Simulation summary

## near-interface H interstitial in GeO2/Ge(001), 0.3 Å into the amorphous GeO2 from interface 2, bonded to 1 O at charge +1, bonded to 1 Ge at charge -1, Fermi level at the VBM of Ge, against H2 molecules
r2SCAN results
remark: one site in one model; its rebonding leaves an atom further out short of a bond; not checked against measurements
E_f (q = 0): 1.05 eV
E_f (q = -1): 1.21 eV

## near-interface O interstitial in SiO2/Si(111), 9.0 Å into the Si from interface 2, bonded to 2 Si at charge 0, Fermi level at the VBM of Si, against O2 molecules
r2SCAN results
remark: one site in one model; not checked against measurements
E_f (q = 0): -2.82 eV

## Al(CH3CH(CH2)CH3) adsorbed on Al/Cu-terminated θ-CuAl2(101)
RPBE//rev-vdW-DF2 results
remark: the same calculation in rev-vdW-DF2 missed its lab check
formation energy (reference species: Al(s), CH4(g), H2(g)): 2.92 eV

## interstitial H near the interface of nitrided SiO2 on the polar faces of 4H-SiC, 0.3 Å into the amorphous SiO2 from interface 2, the C face, (000-1), of 4H-SiC against nitrided SiO2, bonded to 1 N at charge +1, bonded to 1 C at charge -1, Fermi level at the VBM of 4H-SiC, against H2 molecules
HSE06 results
remark: one site in one model; not checked against measurements
E_f (q = +1): -1.54 eV

## near-interfacial Zn_i defect in an a-HfO2/a-In3GaZn2O8 stack, 2.9 Å into the amorphous HfO2 from interface 2, bonded to 5 O at charge +2, Fermi level at the VBM of amorphous In3GaZn2O8, against hcp Zn
HISS results
remark: one site in one model; a hybrid's energy for a metal is a doubtful reference; not checked against measurements
E_f (q = +2): -6.46 eV

## interstitial hydrogen close to the interface of o-HfO2(100) with amorphous SiO2, 3.5 Å into the orthorhombic HfO2 from interface 1, bonded to 1 O at charge +1, bonded to 3 Hf at charge -1, Fermi level at the VBM of orthorhombic HfO2, against H2 molecules
HISS results
remark: one site in one model; the H stays a proton, with its electrons on the stack's own atoms; not checked against measurements
E_f (q = 0): 2.99 eV

## atomic H adsorbate on Si-terminated tetragonal WSi2(112) with a preadsorbed N(CH3)2 density of 4.0 per nm², 1.24 nm² cell
r2SCAN+rVV10//rev-vdW-DF2 results
remark: the same calculation in rev-vdW-DF2 missed its lab check on clean surfaces
formation energy with H2(g) as the reference state: -0.52 eV
adsorption energy penalty vs. the clean surface (positive = weaker binding): 0.16 eV

## NH2NH adsorbed on the Mo(321) surface precovered with 6.3 × 10^14 Br atoms/cm², 1.11 nm² cell
optB88-vdW//rev-vdW-DF2 results
remark: the same calculation in rev-vdW-DF2 missed its lab check on clean surfaces
formation energy referenced to gas-phase NH3 and H2: 0.16 eV
adsorption energy penalty vs. the clean surface (positive = weaker binding): 0.52 eV

## Hf(HN(CH3)2)(N(CH3)2)2(NH2)Cp adsorbed on Hf/N-terminated HfN(100)
optB88-vdW//rev-vdW-DF2 results
remark: the same calculation in rev-vdW-DF2 missed its lab check
E_form using solid Hf and CH4, NH3 and H2 gases as references: 4.70 eV

## interstitial C near the interface of Al2O3 on 4H-SiC(0001), 4.0 Å into the amorphous Al2O3 from interface 2, the C face, (000-1), of 4H-SiC against Al2O3, bonded to 1 Al + 2 O at charge +2, bonded to 5 Al at charge -4, Fermi level at the VBM of 4H-SiC, against graphite
HISS results
remark: one site in one model; includes a wider rearrangement of the stack; not checked against measurements
E_f (q = 0): 3.16 eV

## Pt(CH3)F5 on the (111) surface of platinum
r2SCAN+rVV10//rev-vdW-DF2 results
remark: the same calculation in rev-vdW-DF2 missed its lab check
E_form using solid Pt and CH4, HF and H2 gases as references: 3.86 eV

## single silicon vacancy near the boundary between SiO2 and (001) Si0.75Ge0.25 epitaxially strained to Si, 3.5 Å into the Si0.75Ge0.25 from interface 1, at a site bonded to 1 Ge + 3 Si, Fermi level at the VBM of Si0.75Ge0.25, against Si
r2SCAN results
remark: one site in one model; a nearby site is lower; a lower state of another sort isn't counted; includes a wider rearrangement of the stack; not checked against measurements
E_f (q = 0): 3.77 eV